DFT results

At the PET-OMat-S (machine-learned potential) level, trigonal C9 Ge7 (P3m1) shows a lowest zone-centre optic mode frequency (negative when imaginary) of 53.31 cm⁻¹.
According to PET-MAD-S 1.6 (machine-learned potential), tetragonal Al2 Pt1 Ru1 (P4/mmm) (remark: without LO-TO splitting) has a highest Γ-point phonon frequency of 338 cm⁻¹.
At the r2SCAN level, monoclinic Cd3 Se2 Te1 (C2) shows a heat of formation of -0.59 eV per atom.
According to WC, In4TeN3 (Pm-3m) (remark: doubtful: it includes the strain energy of another functional's geometry) has an energy of mixing ΔE_mix (reference states: InTe and InN, both in space group Fm-3m) of 767.7 meV/atom.
According to MACE-MPA-0 (machine-learned potential), tetragonal Ag4 Se1 Te1 (P4mm) has a volume per atom of 27.9 Å^3/atom.
At the LDA level, monoclinic Al1 Ga1 In2 Se1 Te3 (Cm) (remark: doubtful: it includes the strain energy of another functional's geometry) shows a heat of formation of -0.30 eV per atom.
According to HSE06, tetragonal aluminum monoxycarbide (Al2CO) (P-4m2) has a computed energy band gap of 1.95 eV.
According to LDA, rhombohedral Br6 Li2 Rb1 Sb1 (R-3) ((0001) plane strained biaxially by -1.6%) has an E_strained − E_unstrained of 2.096 meV/atom and an avg. in-plane stress (+ = tension) of -0.679 GPa.
According to HSE06, tetragonal Hg3 La4 Zn1 (P4/mmm) (P = 8 GPa) (remark: without LO-TO splitting) has a highest Γ-point phonon frequency of 144 cm⁻¹.
According to PBEsol, monoclinic Hf1 K2 Pb1 Te4 (P2/m) (P = 0.5 GPa) has a lowest zone-centre optic mode frequency (negative when imaginary) of 34.94 cm⁻¹.
According to HLE17, monoclinic Pb4 S3 Se1 (C2/m) (remark: doubtful) has a directional harmonic mean hole mass ⟨1/mh*⟩⁻¹ of 0.200 m₀.
According to PBEsol, CsK4CuO2Se (P4/mmm) (+0.75% uniaxial strain along [001]) has a lowest zone-centre optic mode frequency (negative when imaginary) of 50.61 cm⁻¹.
At the LDA level, rhombohedral Cd1 Hg3 Se1 Te3 (R3m) (remark: doubtful: it includes the strain energy of another functional's geometry) shows a heat of formation of -0.17 eV per atom.
According to r2SCAN, tetragonal Ag1 Cu8 (I4/mmm) has a lowest zone-centre optic mode frequency (negative when imaginary) of 118.8 cm⁻¹.
According to r2SCAN+rVV10, alpha-SnSe (Pnma) (+6.75% shear strain between [010] and [100]) has an average nearest-neighbour interatomic distance of 2.748 Å, a shortest Se–neighbor distance in the first coordination shell of 2.748 Å and a longest Se–X distance (X = first-shell neighbor) of 2.776 Å.
At the PBEsol level, rhombohedral As2 B2 Ba1 O7 (R32) shows a static k value of 11.0.
According to HSE06, Mn3Ge (Fm-3m) has a computed energy band gap of 0.00 eV. Experiment gives Mn3Ge (phase not stated) a band gap of 0 eV (a metal, no gap).
According to TASK, tetragonal Ga1 In1 Mn1 Te4 (I-4) (remark: not the ground state) has a directional harmonic mean hole mass ⟨1/mh*⟩⁻¹ of 0.263 m₀ and a largest local magnetic moment (spin contribution) of 4.481 μB.
At the MACE-MPA-0 (machine-learned potential) level, LaNiAs (I41md) (remark: without LO-TO splitting) shows a highest Γ-point phonon frequency of 210 cm⁻¹.
According to r2SCAN, orthorhombic Cd2 Hg1 Mg1 Se4 (Pmm2) (remark: without LO-TO splitting) has a highest Γ-point phonon frequency of 283 cm⁻¹.
According to HSE06, monoclinic Ag1 Ni3 (C2/m) (remark: doubtful: the cell isn't fully relaxed) has a net magnetization of 0.78 Bohr magnetons per atom.
According to PET-MAD-S 1.6+D3(BJ) (machine-learned potential), Li2TiF6 (P-31m) has a bulk modulus of 68 GPa.
At the MS-B86bl level, tetragonal Cu6 Ta1 V1 Zn4 (I4/mmm) shows a computed energy band gap of 0.00 eV.
According to optB88-vdW, Zr3S4Te2 (P3m1) (-1% biaxial strain in the (0001) plane) has a D(E) averaged from about 0.2 eV below to about 0.2 eV above EF of 0.262 states/eV per atom.